Computed values

Compound & Symmetry & Case & Method & Result \\
\hline
ordered Zr₀.₅Ti₀.₅PtSi(010) surface & Pmc2₁ & 22.3 Å thick film & r²SCAN & vacuum work function 3.84 eV \\
Ti2Al3 & P4/m & - & HSEsol & computed Eg 0.00 eV \\
MgSc2Pt2 & P4/mbm & neutral Pt interstitial, 30-atom cell & r²SCAN & density of states within about 0.4 eV of the Fermi energy 0.598 states/eV per atom \\
HfSnSe₂Te₂(100) surface & C2/m & 12.4 Å thick film & GGA-PBEsol & E_surf 0.07 J m⁻² \\
nickel hafnium germanide (Ni₂HfGe₂) & I4/mmm & Cu_Ni, dopant: Cu, 25% & r²SCAN & lattice constant a 3.793 Å; unit-cell parameter c 10.14 Å; mean distance between the dopant and its 4 nearest neighbours 2.349 Å; relative variation of the volume per atom 0.977 % \\
SrPdNiAl5 & Imm2 & - & r²SCAN & volume 18.1 A^3/atom \\
Hf₂V₂C₃N & C2/m & - & OFR2 & density of states within about 0.4 eV of the Fermi energy 0.378 states/eV per atom \\
zirconium tantalum molybdenum carbide (Zr₂TaMoC₄) & P1 & Ti_Ta, site fraction 1/4 & GGA-PBEsol & density of states within about 0.4 eV of the Fermi energy 0.360 states/eV per atom \\